Computed values

We ran r2SCAN meta-GGA on PdAu2In3 (Cmmm) and found that its nearest neighbours (Pd–In) is 2.74 Å and its nearest neighbours (Au–In) is 2.83 Å.

We ran r2SCAN+rVV10 on 2H ε-gallium monoselenide and found that its mean Bader basin volume (Ga) is 17.2 Å³ and its mean Bader basin volume (Se) is 31.8 Å³.